DFT results

Formula  Space group  System  Theory  Computed minimum direct band gap [eV]  experiment
Pb₂Sb₂O₄BrCl  Amm2, orthorhombic  ε = +1.6% along [001], all other strain components zero  HSE06 hybrid DFT  2.894  -
Cd2SSe  Pmm2  -  optB86b-vdW  0.654  -
MgO  P3m1  -  r2SCAN+D3(BJ)  4.346  MgO (magnesia, Fm-3m): band gap 7.8 eV
BaBi₂S₄  R-3m, rhombohedral  -  M05  2.769  -
6H-SiC  P63mc  +0.8% biaxial strain in the (0001) plane  DD-PBE0  4.079  unstrained SiC (3C, F-43m): smallest direct gap 6.0 eV (298 K)
InGa₅As₆  P31m, trigonal  +1.5% uniaxial strain parallel to [11-20]  DD-RSH-CAM  0.946  -
Ti₂SSeTe₂  R3m, rhombohedral  -  HISS  1.579  -
Sn₂Ge₂SSe₃  Pm, monoclinic  +2% biaxial strain parallel to (001)  r2SCANh+SOC  1.642  -